LiNaNbO₆Ta (R3, No. 146) was studied in revPBE (remark: doubtful: it includes the strain energy of another functional's geometry), where its energy of mixing from NaLiNb2O6 and NaLiTa2O6 in the R3 structure equals 1.194 meV/atom.